First-principles data

crystal, symmetry, expt., theory, calculated E_g [eV]
La6AgIn3Te14, P3, -, HSE06, 0.88
Sr₅Hf₂Ta₁₁Fe₈Ru₄Sb₁₃S₅, "P4̄m2, No. 115", -, r²SCAN, 0.00
YBO3, R-3c, -, r²SCAN, 5.80
Au₃BS₃, "P3̄m1, No. 164", -, HSE06, 1.53
Pd2PtS3, P42/mmc, -, HSE06, 1.07
Ti₃MoC₄, "I4/mmm, No. 139", -, r²SCAN, 0.00
BaCu₂GeTe₄, "P3₁21, No. 152", -, HSE06, 0.88
CaGa₃N₃, "R3m, No. 160", -, HSE06, 2.46
Cs₃LiZnGaSb₃, "P6̄, No. 174", -, HSE06+D3, 1.35
CsGe₂Br₅, "P1, No. 1", -, HSEsol, 2.29
KIr₃Te₈, "P1̄, No. 2", -, HSE06, 0.44
wurtzite MgO, "P6₃mc, No. 186", MgO (Fm-3m): band gap = 7.8 eV (direct), r²SCAN, 4.22
Zn₃TeS₂, "Cc, No. 9", -, r2SCANh, 2.65
Ti₂Ta₂O₉, "Cmmm, No. 65", -, HSE06, 3.08
Ag₂ZnSiO₄, "Pc, No. 7", -, an optimally tuned hybrid with spin-orbit coupling, 3.78
Pb2HfTiO6, R3, -, HSE06, 3.67